Q: What does r²SCAN with HSE06 band edges give for a Hf_{Lu} center in monoclinic Lu(SeO3)F (space group P21/m)?
A: The number of unpaired electrons (q = +1) is 0.00, the number of unpaired electrons (q = 0) is 1 and the number of unpaired electrons (q = -1) is 0.00.

Task: estimate the r2SCAN result for the Si_{Ga}–Hf_{Ga} complex in β-gallium oxide (space group C2/m).
Answer: pair binding energy (positive if bound) for Hf_{Ga}^+ + Si_{Ga}^+ -> (Hf_{Ga}-Si_{Ga})^2+ -0.23 eV

Task: estimate the r2SCAN result for a (110)-oriented surface of B20 nickel monosilicide (Si termination above NiSi).
Answer: work function 4.8 eV
Experimentally, NiSi (Pnma) has a work function of 4.82 eV.

Q: What does r2SCAN give for a (100)-oriented surface of cubic RuRhZnSn (space group F-43m) (RuRh termination above ZnSn and, on the other side, ZnSn termination above RuRh)?
A: The mean surface excess energy per unit area is 2.35 J m-2 and the average tensile surface stress (τ_11 + τ_22)/2 is 1.3 N/m.